Simulation summary

Within transition-state theory on optB88-vdW//r2SCAN+rVV10, the reaction O-H* + Ru(C6H6)(chd) → O-Ru(C6H6)(chd·H)* (Ru(C6H6)(chd) = (benzene)(1,3-cyclohexadiene)ruthenium) at a full inhibitor layer of bis(dimethylamino)dimethylsilane (bound by SiMe2(NMe2)2 + H* → SiC4H12N* + C2H7N; 2.1 per nm²), less one molecule per cell, on OH-terminated amorphous SiO<sub>2</sub> (4.1 OH nm⁻²) (1.45 nm² periodic slab, gas held at 10 Pa) (remark: not checked against measurements; from a constrained structure, not a true saddle; one patch of a glass that a learned potential made; the product can fall back, so it assumes a further step that takes 1 s; the reference layer relaxed to a lower form; the slab has a lower form; with estimated vibrations) is found to have a log₁₀ of the net reaction rate per surface site (s⁻¹) at 150 °C, side reactions ignored of -11.8, a log₁₀ of the net reaction rate per surface site (s⁻¹) at 250 °C, side reactions ignored of -10.6 and a log₁₀ of the net reaction rate per surface site (s⁻¹) at 350 °C, side reactions ignored of -11.2.